Formula, Case, Method, Remark, "Reactive chemisorption energy, gas-phase reference (negative = exothermic) [eV]"
"NF3 over hydroxylated h-La2O3(0001) (hexagonal, 10.0 OH per nm²)", "coverage 0.83 per nm², reacted: split into NF2 (unbound) and F (on La), 1 F-N bond opened", HSE06-D3//r2SCAN+rVV10, "not checked against measurements; one of several forms of this termination; the surface is metastable, as it has a lower form; other products may be lower", -0.35